With r²SCAN, we obtain for CoPt2Rh3 (C2/m) an average volume of cobalt atoms by Bader partitioning of 10.1 Å^3, an average volume of rhodium atoms by Bader partitioning of 14.0 Å^3 and an average volume of platinum atoms by Bader partitioning of 16.0 Å^3.
Calculations on AgAuCr2Se4 (P-6m2) with HSE06 yield a calculated band-gap energy of 1.24 eV.